Computed values

| Compound | Space group | Case | Method | Remark | Result |
|---|---|---|---|---|---|
| SnFBr | #11 | - | r2SCAN+rVV10 | - | lattice parameter a 6.190 Å; unit-cell parameter b 4.343 Å; c-axis lattice parameter 6.359 Å; mass density 4.768 g/cc; average nearest-neighbor distance 2.372 Å; interaxial angle β in the conventional cell 117.5 ° |
| Hg3MnSe4 | #215 | substitutional Cu impurity at the Mn site (Cu_Mn), 1/4 substitution | r2SCAN meta-GGA | - | D(E) averaged from about 0.4 eV below to about 0.4 eV above E_F 0.209 states/eV per atom; spin polarization around the Fermi energy 54.23 %; total spin magnetic moment of the cell 14 μ_B; maximum local spin moment 4.321 μ_B |
| AlLaLi2O4 | #121 | substitutional Mg impurity at the Li site (Mg_Li), 1/8 substitution | HSE06 hybrid DFT | - | theoretical largest spacing between adjacent energy levels near the Fermi level 5.830 eV; theoretical HOMO-LUMO gap 0.000 eV |
| Pd3Se2 | #63 | (100) surface, 3.6 Å thin film | HISS | doubtful: it includes the strain energy of another functional's geometry | γ_surf 0.10 J/m² |